ZrSnS2Se2 (space group Imm2); PBEsol; bulk modulus 34 GPa
NaBiSeTe (space group R3m); mBEEF; formation energy -0.7 eV/atom
NaAgCdGeSe4 (space group I-4); PBEsol (remark: doubtful); hole mass (harmonic mean over directions) 0.260 m_e
Sr2AgZn (space group P4/mmm); MACE-MPA-0 (machine-learned potential); elastic constant C44 16.70 GPa; Poisson's ratio (Hill average) 0.235; longitudinal speed of sound in a polycrystal 3.136 km/s; transverse speed of sound in a polycrystal 1.846 km/s; elastic Debye temperature 194.7 K
Sc2ZrInO (space group P4/mmm); PBEsol; volume 17 Å³/atom
BaAgBiTe3 (space group P2_1/m); PBEsol (remark: doubtful); mean electronic relative permittivity 12.63; mean lattice thermal conductivity at 300 K 0.868 W/(m K); mean lattice thermal conductivity at 300 K with a single isotope of each element 0.870 W/(m K); long-wavelength refractive index (mean over directions) 3.553
ordered Ti0.25Hf0.25Zr0.5 (space group Cmmm); PET-MAD-S 1.6 (machine-learned potential); volume 22 Å³/atom
Ba2CrVSO5 (space group I4mm); PBEsol (remark: not the ground state; without LO-TO splitting); highest zone-center phonon 578 cm-1
Ba2Lu2O5 (space group Ima2); r2SCAN; volume 18 Å³/atom
YHTeSe (space group Pm); HSE06+D3; theoretical smallest direct gap 2.090 eV
EuAl2GaSi (space group I4mm); r2SCAN; density of states within about 0.2 eV of the Fermi level 0.543 states/eV per atom; spin polarisation near the Fermi level 17.73 %; largest spin moment on one atom 6.514 μB
BaPdSi3 (space group I4mm); LDA; volume 19 Å³/atom